- Al2Hf5N8 (P-3m1): DFT-r2SCAN ρ_calc 10.31 g/cm³, signed distance to the hull of all other phases (positive above) 120 meV atom⁻¹, E_coh per atom 6.86 eV per atom, DOS(E_F) 0.10 per eV per atom
- Cu3Au-type Pd3Pb: DFT-r2SCAN ρ_calc 12.92 g/cm³, signed distance to the hull of all other phases (positive above) -63 meV atom⁻¹, E_coh per atom 4.08 eV per atom, DOS(E_F) 0.17 per eV per atom; vs experiment: density = 13.32 g/cm³ (synthetic)
- LiNbOCl4 (C2): r2SCAN+rVV10 ρ_calc 2.90 g/cm³, signed distance to the hull of all other phases (positive above) 36 meV atom⁻¹, E_coh per atom 4.34 eV per atom
- AcOsSi (P4/nmm): DFT-r2SCAN ρ_calc 10.43 g/cm³, signed distance to the hull of all other phases (positive above) -27 meV atom⁻¹, E_coh per atom 6.03 eV per atom, DOS(E_F) 0.61 per eV per atom
- Tl2Zn3S4 (P-4m2): DFT-r2SCAN ρ_calc 5.96 g/cm³, signed distance to the hull of all other phases (positive above) 47 meV atom⁻¹, E_coh per atom 3.02 eV per atom
- Mn(OH)2·2H2O (C2/m): r2SCAN+rVV10 ρ_calc 2.65 g/cm³, E_coh per atom 3.67 eV per atom
- BiCuW2O8 (C2/c): DFT-r2SCAN ρ_calc 7.69 g/cm³, signed distance to the hull of all other phases (positive above) 56 meV atom⁻¹, E_coh per atom 5.59 eV per atom
- LaYAl2O6 (Pmn2_1): DFT-r2SCAN ρ_calc 5.92 g/cm³, signed distance to the hull of all other phases (positive above) 25 meV atom⁻¹, E_coh per atom 6.83 eV per atom